DFT results

amorphous In-Zn-O with In:Zn = 2:1, In atom (bonded to 5 O; 2.81 Å from the defect) at interstitial H (charge +1; as a hydroxyl; nearest metals In at 2.4 Å, In at 2.7 Å, In at 2.8 Å, In at 2.9 Å and In at 3.3 Å)
functional: r²SCAN
remark: not checked against measurements; a learned potential made the glass; without the cell's charged background, about 0.2 eV higher per unit of positive charge; with the core hole its sign may differ
initial-state contribution to the In 1s binding energy shift from the average over In atoms in the defect-free film: -0.07 eV
change in the atom's initial-state In 1s binding energy on introducing the defect: -0.02 eV

W-doped (10-12)[1-210] symmetric tilt GB in hcp Ru, areal solute density 1/0.69 nm⁻²
functional: r²SCAN
remark: not checked against measurements
surface binding energy of the solute relative to a substitutional site in bulk Ru, negative for binding, at the most stable site on either fracture surface: -0.37 eV

(101) face of alpha-cristobalite SiO₂ carrying 4.9 hydroxyls per square nanometre as single silanols, O atom (in C4H10AlO4; bonded to H and O) of the adsorbed product of the step O-AlMe(OiPr)* + O3 → O-AlMe(OCMe2-OOOH)* (earlier: AlMe2(OiPr) monomer binds at O-H and loses Me as CH4), at a coverage of 0.61/nm²
functional: r2SCAN on r2SCAN+rVV10 geometries
remark: the product may have lower forms; less sure, as electrons probably drifted into a level that the hole pulls down
Bader atomic charge q(O) in the core-hole final state, hole charge counted: -0.39 e
Bader electrons gained by the adsorbate upon core-hole creation (overestimates the charge transfer): 0.08

HfZrO₄ in Pc, point defect Oᵢ, polar orthorhombic phase, Hf and Zr in alternate (001) planes, charge -1, spin 1/2, about C1 symmetry, nucleus: O with 2 Hf at 2.06 to 2.15 Å and 1 Zr at 2.09 Å, 2.51 Å from the atom with the most spin
functional: r2SCAN on HSE06 geometries
remark: this charge is never the stable one; in a test radical the isotropic part was over 25% off the all-electron value
Fermi contact hyperfine coupling a_iso of ¹⁷O: -6.49 MHz
¹⁷O dipolar hyperfine coupling T (A∥ = a_iso + 2T): -5.41 MHz

β-Si₃N₄(0001) slab carrying 6.0 OH and 6.0 NH surface groups per nm², reaction O-H* + Ru(EtCp)(NC4H4) → O-Ru(EtCp)* + pyrrole (Ru(EtCp)(NC4H4) = (ethylcyclopentadienyl)(pyrrolyl)ruthenium), lateral cell area 1.50 nm², under 10 Pa of gas
functional: transition-state theory on HSE06-D3(BJ)//r2SCAN+rVV10
remark: r2SCAN+rVV10 missed its lab check on sticking probabilities; the slab has a lower form
log10 of the net turnover frequency in s⁻¹ at 150 °C, neglecting competing reactions: -6.9
log10 of the net turnover frequency in s⁻¹ at 250 °C, neglecting competing reactions: -4.9
log10 of the net turnover frequency in s⁻¹ at 350 °C, neglecting competing reactions: -3.7
log10 of the net turnover frequency in s⁻¹ at 450 °C, neglecting competing reactions: -3.1

Ti(cyclo[CCHCHCHCH]) adsorbed on Si/Ti-terminated C54-TiSi2(131) (axes a < b < c)
functional: rev-vdW-DF2
net Bader charge of the adsorbate: -0.33 e
adsorption-induced work function change at a coverage of one adsorbate per 1.11 nm²: -0.50 eV
highest harmonic wavenumber of the adsorbate: 3133 1/cm

reaction TeOF₂(g) + e⁻ → TeF₂⁺(g) + O(g) + 2e⁻
functional: B2GP-PLYP-D3(BJ)//ωB97X-D3(BJ)
remark: not checked against measurements
thermochemical threshold at 0 K: 13.53 eV

cation-deficient wurtzite GaN with 6.25% of cation sites vacant to compensate Zr on 18.8% of cation sites, unstressed, disorder represented by a single Ga₃₆Zr₉N₄₈ quasirandom cell
functional: r2SCAN+rVV10
mass density: 5.774 g cm⁻³
effective polar phonon frequency perpendicular to c: 501 1/cm
ω_eff,∥ of the polar phonons (∥ c): 353 1/cm

W(110) (clean surface), reaction Ru(tmm)(CO)3 → Ru(tmm)(CO)2* + CO* (Ru(tmm)(CO)3 = tricarbonyl(trimethylenemethane)ruthenium) at a full inhibitor layer of butanethiol (bound by BuSH → C4H9* + S* + ½ H2; 2.7 per nm²), less one molecule per cell,, lateral cell area 1.48 nm², under 10 Pa of gas
functional: transition-state theory on r2SCAN+rVV10
remark: not checked against measurements; an unconfirmed saddle; the inhibitors move aside, over an unknown barrier; the product can fall back, so it assumes a further step that takes 1 s; with estimated vibrations
log10 of the net turnover frequency in s⁻¹ at 150 °C, neglecting competing reactions: -4.6
log10 of the net turnover frequency in s⁻¹ at 250 °C, neglecting competing reactions: -3.8
log10 of the net turnover frequency in s⁻¹ at 350 °C, neglecting competing reactions: -3.3

gas-phase dissociative ionization e⁻ + SiMeEt → SiMe⁺ + C2H5 + 2 e⁻
functional: B2GP-PLYP-D3(BJ)//ωB97X-D3(BJ)
remark: not checked against measurements
thermochemical threshold at 0 K: 9.86 eV

the gas-phase dissociation Hf(OMe)3 → Hf(OMe)2 + OCH3
functional: PBE0-D3(BJ)//ωB97X-D3(BJ)
remark: not checked against measurements
BDE(0 K): 4.84 eV

gas-phase dissociative ionization e⁻ + SMe → H2CS + H⁺ + 2 e⁻, parent molecule: methanethiyl radical
functional: r2SCAN-D4//ωB97X-D3(BJ)
remark: not checked against measurements
thermochemical threshold at 0 K: 15.95 eV

gaseous W(OH)3, name: trihydroxotungsten
functional: CCSD(T)//ωB97X-D3(BJ)
remark: not checked against measurements
anion vertical detachment energy: 1.11 eV

Si₀.₅Ge₀.₅(100)-2×1 capped with one H per dimer atom, etch step (*Si)SiF3 + HF(g) + H2O(g) → *SiH + H2O(g) + SiF4(g) (HF breaking the last Si-Si back bond, with H2O as the proton's relay; once the site has reacted with 2 HF), Si site starting with three Si–F bonds (1.58, 1.59, 1.59 Å) and one Si–Si bond (2.33 Å), 1.22 nm² periodic cell
functional: r2SCAN+rVV10
remark: this method missed its lab check on barriers; one random arrangement of the alloy
intrinsic barrier from the adsorbed state: 1.17 eV
transition-state energy vs. reactants at infinite separation: 0.37 eV
reverse activation energy from the adsorbed products: 2.47 eV

H atom transfer from adsorbed SiHBr₃ to the Si-terminated Mo₃Si(110) surface, leaving SiBr₃*
functional: RPBE//rev-vdW-DF2
remark: the barrier may be too low, as DFT didn't follow the whole path; it probably has a faster way to split
transition-state energy relative to the gas-phase reactant: 0.79 eV

gaseous W(OH)2, name: dihydroxotungsten
functional: ωB97M-V//ωB97X-D3(BJ)
remark: not checked against measurements; a ground state's spin is unsure
IP_vert: 7.26 eV
IE_ad: 7.22 eV
EA (adiabatic): 0.36 eV

bare, unpassivated (110) RuAl, C atom (bonded to 3 H and Al, and to Ru of the surface) of intact adsorbed AlMe2(OiPr), at a coverage of 1.00/nm²
functional: PBEsol ΔSCF on r2SCAN+rVV10 geometries
remark: not checked against measurements; at best metastable, as a reacted form is lower
C 1s binding energy shift relative to C bonded to 3 H and Al in gas-phase dimethylaluminum isopropoxide, after adding the work function of the adsorbate-free surface: -1.15 eV

Si dangling bond back-bonded to two Si and one O near the SiO₂/Si(001) interface, 1.2 Å into the Si from interface 1, total charge 0, reaction: Si• + H2O → Si-OH + H
functional: LC-ωPBE
remark: one path at one site in one model; the released atom ends up bonded, not free; an end point may not be fully relaxed; more than one step, with one saddle converged; not checked against measurements
transition-state energy relative to the isolated neutral dangling bond and gas-phase H₂O: 0.53 eV

gaseous HfF4(NH3), name: amminetetrafluorohafnium
functional: CCSD(T)//ωB97X-D3(BJ)
remark: not checked against measurements
IP_vert: 13.27 eV
IP_ad (cation is a complex of weakly interacting fragments): 10.53 eV

bare Ir(111) slab, Si atom (bonded to 4 Cl, and to Ir of the surface) of intact adsorbed SiCl4, at a coverage of 0.98/nm²
functional: r2SCAN+rVV10
remark: at best metastable, as a reacted form is lower
minimum bond distance r_min(Si–Cl): 2.08 Å
maximum bond distance r_max(Si–Cl): 2.36 Å
Si–Ir bond length to the surface: 2.33 Å
height h above the top non-H atom of the adsorbate-free slab: 2.4 Å

non-crystalline Ga₂O₃, H atom (neighbours Ga at 1.74 Å (which has 4 O), Ga at 1.77 Å (4 O); nearest O at 2.49 and 2.52 Å) at an O vacancy holding one H (charge +1; as H on metal; the missing O was bonded to 3 Ga; nearest metals Ga at 1.8 Å, Ga at 1.9 Å, Ga at 2.4 Å, Ga at 3.3 Å and Ga at 3.6 Å)
functional: r²SCAN
remark: such values missed their lab check, which had only other elements; a learned potential made the glass
²H quadrupolar coupling constant (C_Q): 0.076 MHz
η (EFG): 0.02

the first intermediate in the aqueous cleavage of the Si-O bond of Si(OH)2F-OSiH3 (a cluster model of SiO2) by H3PO4 with H3O⁺, 3 further explicit waters, etchant at 1 mol/L, its parts already together, associative path; at this point: adduct
functional: ωB97M-V/SMD//B3LYP-D4
WBI(Si–O_leaving): 0.69
partial charge on the central Si from IAO population analysis: 1.93 e
IAO atomic charge on the departing O atom: -1.02 e

isolated neutral O–Si atom pair, classical trajectories on the repulsive branch of the lowest potential curve found, at the stated c.m. energy
functional: scalar-relativistic PBE0
remark: not checked against measurements
momentum-transfer cross section at 100 eV: 2.03 Å²
momentum-transfer cross section at 300 eV: 1.06 Å²
momentum-transfer cross section at 1000 eV: 0.442 Å²
momentum-transfer cross section at 3000 eV: 0.174 Å²

SiOCN (amorphous, 11 at% H, model formula Si₄₀O₄₀N₁₈C₁₀H₁₄), reaction Si-O + H2O → Si-OH + H-O of one molecule with one Si-O bond, at one 1.66 Å bond picked as typical, with the attacked Si bonded to 2 O, 1 N and 1 C, and the leaving O to 2 Si at an angle of 120° to the bond, with the molecule beside it, before it reacts
functional: r2SCAN+rVV10
remark: the glass is a bond-switching model
QTAIM charge of the attacked Si center: 3.07 e
Bader effective charge of the departing O atom: -1.63 e
QTAIM charge of the molecule's O atom: -1.27 e
QTAIM charge of the transferred H atom: 0.61 e